Simulation summary

## cubic FeMnVTi (F4̄3m)
r²SCAN results
net magnetization: 0.23 T
P(EF): -8 %

## rhombohedral GdBrF₂ (R3̄m)
r2SCAN+rVV10 results
net magnetization: 1.13 T